First-principles data

Crystal, Symmetry, Method, Bulk modulus [GPa]
tetragonal V2Mg7NaO9F, P4/mmm, r²SCAN, 150
orthorhombic GaYSi, Cmcm, r²SCAN, 86
rhombohedral In6Cu3TlSiTe13, R3, r²SCAN+rVV10, 29
rhombohedral BiMgSb2, R-3m, r²SCAN+rVV10, 53
MnBe4, R-3m, r²SCAN, 118
rhombohedral Be3Pd2Si, R-3m, r²SCAN, 178
AuZn2InSb8, P21, r²SCAN, 44
spinel Sn2GeN4, -, r²SCAN, 203
tetragonal Mo2TaSi6, I4/mmm, r²SCAN, 209
Ca5Co2Sc2O12, C2, r²SCAN+U, 116
tetragonal RuLaCa, P4/mmm, r²SCAN, 47
tetragonal AlCo4Mn2Nb, P4/mmm, r²SCAN, 187
tetragonal GaGe6Sb, I-42m, r²SCAN, 63
tetragonal Pd8Ge, I4/mmm, r²SCAN, 183
monoclinic ordered In0.5Ga0.5S, P2/m, r²SCAN+rVV10, 30
hexagonal Ni3N, -, r²SCAN, 222
monoclinic RuAsSe, P21/c, r²SCAN+rVV10, 155
trigonal SnMnGeO6, P312, r²SCAN+U, 229
rhombohedral ZnAs2Cl2, R-3m, r²SCAN+D4, 25
Cu3Al, I4/mmm, r²SCAN, 152
MgCu5Cd4, P4/mmm, r²SCAN, 98
tetragonal Ag2Na4O, I4/mmm, r²SCAN, 39
orthorhombic MnZnO2, Pmn21, r²SCAN, 135
Cu3SiH, Pm-3m, PBEsol, 155